At the DFT (r2SCAN) level, NiRh4ZnGa2 (space group P4/mmm) shows a plasma frequency of 4.35 eV, a rms Fermi velocity of 5.23 ×10⁵ m/s, a resistivity times mean free path of 18.3 ×10⁻¹⁶ Ω m², a lowest plasma frequency of 4.20 eV, a highest plasma frequency of 4.41 eV and a resistivity times mean free path along best axis of 17.5 ×10⁻¹⁶ Ω m².
At the r2SCAN+rVV10 level, rhombohedral Au2BiTe (space group No. 166) shows a plasma frequency of 7.45 eV, a rms Fermi velocity of 10.4 ×10⁵ m/s, a resistivity times mean free path of 9.82 ×10⁻¹⁶ Ω m², a lowest plasma frequency of 7.34 eV, a highest plasma frequency of 7.50 eV and a resistivity times mean free path along best axis of 9.75 ×10⁻¹⁶ Ω m².
According to DFT (r2SCAN), tetragonal ScGa5Al (space group No. 123) has a plasma frequency of 7.02 eV, a rms Fermi velocity of 10.0 ×10⁵ m/s, a resistivity times mean free path of 10.5 ×10⁻¹⁶ Ω m², a lowest plasma frequency of 6.80 eV, a highest plasma frequency of 7.12 eV and a resistivity times mean free path along best axis of 10.2 ×10⁻¹⁶ Ω m².
At the r2SCAN+rVV10 level, monoclinic Tl3BiSn2Te6 (space group No. 12) shows a plasma frequency of 2.46 eV, a rms Fermi velocity of 3.82 ×10⁵ m/s, a resistivity times mean free path of 33.1 ×10⁻¹⁶ Ω m², a lowest plasma frequency of 2.35 eV, a highest plasma frequency of 2.66 eV and a resistivity times mean free path along best axis of 29.9 ×10⁻¹⁶ Ω m².